At the transition-state theory on rev-vdW-DF2//r2SCAN+rVV10 level, the reaction O-VOCl2* + H2O → O-VOCl(OH)* + HCl (co-reactant's ligand exchange; following O-H* + VOCl3 → O-VOCl2* + HCl; the grafted V is bonded to one O of the surface) on α-cristobalite SiO2(101) with 4.9 single silanols per nm² (1.63 nm² cell) (remark: r2SCAN+rVV10 missed its lab check on barriers; the products lie above the transition state) shows a log10(k/s⁻¹) from the adsorbed state at 300 °C of 6.6 and a log10(k/s⁻¹) from the adsorbed state at 400 °C of 7.3. According to DFT (r2SCAN), an O atom (bonded to 1 In and 3 Zn; 3.63 Å from the defect) at an O vacancy (charge +2; the missing O was bonded to 2 In and 2 Zn; nearest metals In at 2.5 Å, Zn at 2.6 Å, Zn at 2.6 Å, Zn at 2.6 Å and In at 2.7 Å) in amorphous 5:1:6 indium-gallium-zinc oxide (remark: such values missed their lab check; a learned potential made the glass) has a ¹⁷O QCC (C_Q) of -2.96 MHz and a quadrupole asymmetry parameter η of 0.87. According to a collision-limit estimate on r2SCAN-D4//PBE0-D3(BJ), the gas-phase reaction NbF5(SMe2) → NbF5 + Me2S (remark: not checked against measurements) has an upper-limit estimate of log10(k<sub>∞</sub> / s⁻¹) at T = 200 °C of 8.3, an upper-limit estimate of log10(k<sub>∞</sub> / s⁻¹) at T = 300 °C of 10.0 and an upper-limit estimate of log10(k<sub>∞</sub> / s⁻¹) at T = 400 °C of 11.1. According to HSE06-D3(BJ)//r2SCAN+rVV10, the etch step (*N)HfF3 + H2O(g) → *NH + HfF3(OH)(g) (H2O breaking the last Hf-N back bond; once the site has reacted with 2 HF; Hf in place of the reacting Si atom; the site also has a dative bond to *NH2) on β-Si<sub>3</sub>N<sub>4</sub>(0001) with 6.0 × 10¹⁴ NH<sub>2</sub>/cm² and 6.0 × 10¹⁴ NH/cm² (1.50 nm² cell) (remark: r2SCAN+rVV10 missed its lab check on barriers) has a reaction barrier measured from the adsorbed initial state of 0.62 eV, a transition-state energy relative to the separated reactants of 0.22 eV, a backward activation energy E<sub>a</sub>,b (adsorbed products as reference) of 0.95 eV and an overall energy barrier (largest increase from any state to a subsequent one, including desorption) of 1.86 eV. According to ωB97M-V//ωB97X-D3(BJ), the gas-phase release of a singly charged chlorine cation from SnCl(NH<sub>2</sub>)<sub>2</sub>⁺ to form Sn(NH<sub>2</sub>)<sub>2</sub> (remark: not checked against measurements) has a dissociation energy D_0 of 7.78 eV. At the DD-r2SCAN level, a vacancy of S in zinc-blende ZnS (F-43m) (in its lowest form at each charge) (remark: not checked against measurements) shows a lowest eigenvalue of the elastic dipole tensor in charge state 0 (positive for lattice expansion) of -11.6 eV, an intermediate principal elastic dipole component, charge 0 (sign convention: positive = expansive) of -11.6 eV and a P<sub>1</sub> in the 0 charge state (elastic dipole principal values ordered P<sub>1</sub> ≥ P<sub>2</sub> ≥ P<sub>3</sub>, positive for dilatation of the crystal) of -5.3 eV. According to ωB97M-V//r2SCAN+rVV10, the reaction O-H* + Ru(acac)2(CO)2 → O-Ru(acac)(CO)2* + Hacac (Ru(acac)2(CO)2 = bis(acetylacetonato)dicarbonylruthenium) on amorphous Ta<sub>2</sub>O<sub>5</sub> surface with an OH density of 4.7 nm⁻² (1.27 nm² cell) (remark: r2SCAN+rVV10 missed its lab check on barriers; crowded by its periodic images; one patch of a glass that a learned potential made; the saddle may be that of another motion; the slab has a lower form) has an energy barrier with respect to the adsorbed state of 1.41 eV and a transition-state energy relative to the separated reactants of -0.39 eV. According to r2SCAN-D4//ωB97X-D3(BJ), the gas-phase dissociative ionization e⁻ + SiCpF3 → SiF3⁺ + Cp + 2 e⁻ (remark: not checked against measurements) has a thermodynamic threshold (T = 0 K) of 12.47 eV. According to DD-RSH-CAM, a substitutional iron impurity at the molybdenum site in 3R-MoS<sub>2</sub> (R3m) (remark: this method missed its lab check) has a most positive stable charge state of 0.00 e. At the RPBE//r2SCAN+rVV10 level, the reaction Si2H6(g) + H* → SiH3* + SiH4(g) (exchange with a surface group; the molecule's Si atom gives one of its own H atoms to the leaving group, and takes the surface's) at a surface Si atom on H-covered Si(001)-2×1 (2.36 nm² cell) (remark: not checked against measurements) shows an activation energy with respect to the adsorbed reactant of 1.55 eV, a transition-state energy relative to the separated reactants of 1.94 eV, an energy barrier of the reverse surface reaction, from adsorbed products of 1.86 eV and an overall energy barrier including desorption (largest rise from any state to a later one) of 1.94 eV. At the rev-vdW-DF2 level, solid Ti(C4H12AsClN2)(NMe2)Cl3 (C4H12AsClN2 has SMILES CN(C)[As](Cl)N(C)C) (molecular crystal, space group P21/c, 4 formula units per primitive cell) (remark: this method missed its lab check on differences between like compounds; this functional's sublimation energies depend on the pseudopotentials) shows a static-lattice sublimation energy of 131.1 kJ/mol, a heat of sublimation at 298 K (approximated as static energy − 2RT) of 126.2 kJ/mol, an energy required to separate the crystal into isolated molecules frozen at their crystal geometry of 136.8 kJ/mol and a molecular relaxation energy (gas-phase minimum minus isolated molecule at its crystal geometry) of -5.7 kJ/mol. At the HSE06 on r2SCAN geometries level, R3m InGaZnO<sub>4</sub> with 11.1% of the Ga atoms replaced by Al (1.4×10²¹ cm⁻³) (crystal with Ga and Zn in separate layers, periodic array of neutral dopants, at the undoped r2SCAN lattice, no spin-orbit coupling) (remark: this method missed its lab check) shows a calculated doping-induced band gap change between the host-like band edges of 0.047 eV. According to PBE0-D3(BJ)//ωB97X-D3(BJ), the product complex of the gas-phase abstraction RuF5 + SiH3 → RuF4 + SiH3F (quintet) (remark: not checked against measurements) has a relative enthalpy at 298 K (vs. separated reactants) of -398.3 kJ/mol. According to scalar-relativistic r2SCAN, a pair of neutral Cs and Tl atoms in vacuum (lowest electronic state found, classical scattering by the repulsive part of the potential, Cs striking Tl at rest, by laboratory energy) (remark: not checked against measurements) has a nuclear stopping cross-section S<sub>n</sub>(E) at E = 165 eV of 499 eV Å², a nuclear stopping cross-section S<sub>n</sub>(E) at E = 495 eV of 962 eV Å², a nuclear stopping cross-section S<sub>n</sub>(E) at E = 1650 eV of 1860 eV Å² and a nuclear stopping cross-section S<sub>n</sub>(E) at E = 4951 eV of 3110 eV Å². At the ωB97X-D3(BJ) level, gaseous TeMeCl (name: chloro(methyl)tellurium) shows a Hirshfeld atomic charge of Te of 0.17 e, a Hirshfeld partial charge on the methyl (Me) ligand of -0.01 e and a Hirshfeld atomic charge of Cl of -0.16 e. According to PBE0-D3(BJ), the gas-phase reaction InF2Cl → InFCl + F has an interatomic distance from indium to the fluorine atom of the leaving ligand in the reactant of 1.923 Å, a total Wiberg-Mayer bond order to the leaving ligand of 0.66, a relaxed force constant of the dissociating bond of 367 N/m, a Bader charge of the leaving ligand in the reactant of -0.70 e and a D<sub>e</sub> to unrelaxed fragments of 424 kJ/mol.